Simulation summary

The etch step (*Si)Ge(OH)3 + HF(g) + H2O(g) → *SiH + GeF(OH)3(g) + H2O(g) (HF breaking the last Ge-Si back bond, with H2O as the proton's relay) on Si(111) covered by 1 ML H (one per top Si atom) (1.15 nm² cell) was studied in rev-vdW-DF2//r2SCAN+rVV10 (remark: r2SCAN+rVV10 missed its lab check on barriers), where its intrinsic activation energy (relative to the adsorbed reactant) equals 2.30 eV, its transition state energy with respect to the separated reactants equals 1.17 eV and its barrier for the reverse step, starting from the adsorbed products equals 1.82 eV.